Computed values

When YCuMg5 [P4/mmm] is calculated with r2SCAN+rVV10+SOC, the DOS within ~0.2 eV of E_F is 0.562 states/eV per atom.

When In4NAs3 [No. 25] is calculated with HSE03+SOC, the DOS within ~0.2 eV of E_F is 0.023 states/eV per atom.

We ran DFT (PBEsol) on CuHf2H2 [No. 139] and found that its DOS within ~0.2 eV of E_F is 0.634 states/eV per atom, its Voigt–Reuss–Hill shear modulus is 48.96 GPa, its Young's modulus (Voigt–Reuss–Hill average) is 132.3 GPa, its elastic modulus C11 is 196.8 GPa, its elastic modulus C12 is 111.7 GPa and its elastic modulus C13 is 128.9 GPa.

We ran DFT (r2SCAN) on ScGe2 [Cmcm] (+2.4% uniaxial strain along [001]) and found that its DOS within ~0.2 eV of E_F is 0.372 states/eV per atom, its E(ε) − E(0) is 5.029 meV per atom and its σ_uniaxial (tensile > 0) is 3.674 GPa.

When Hg2Mg2Ca [No. 139] (on the lattice of CaMg2Au2) is calculated with DFT (r2SCAN), the DOS within ~0.2 eV of E_F is 0.462 states/eV per atom.

When Sn2AuNi3 [No. 191] is calculated with DFT (r2SCAN), the DOS within ~0.2 eV of E_F is 0.558 states/eV per atom, the Drude ħω_p (rms average over x, y and z) is 4.666 eV, the Drude plasma frequency for light polarized in the basal plane is 3.585 eV, the bare c-axis plasma frequency ω_p,c is 6.294 eV, the ρ × λ (directional average) is 15.05 10⁻¹⁶ Ω m² and the bulk resistivity × MFP, basal plane is 21.35 10⁻¹⁶ Ω m².

We ran GAM on Hf4AlN4 [No. 87] and found that its DOS within ~0.2 eV of E_F is 0.467 states/eV per atom.

We ran DFT (PBEsol) on Ca2N2S [No. 15] and found that its DOS within ~0.2 eV of E_F is 0.497 states/eV per atom, its Voigt–Reuss–Hill shear modulus is 32.97 GPa, its Young's modulus (Voigt–Reuss–Hill average) is 83.66 GPa, its VRH Poisson's ratio is 0.269, its polycrystalline P-wave velocity is 6.139 km/s and its transverse elastic wave velocity in the polycrystal is 3.452 km/s.